Simulation summary

compound  method  remark  formation energy of the neutral defect under Zr-rich conditions, with μ_Ta referenced to bcc Ta [eV]  formation energy of the neutral defect under S-rich conditions, with μ_Ta referenced to bcc Ta [eV]
free-standing 1T-ZrS2 monolayer with Ta at the Zr site  HSE06  a lower bound, as the guest's own compounds aren't counted; not checked against measurements  2.34  -2.96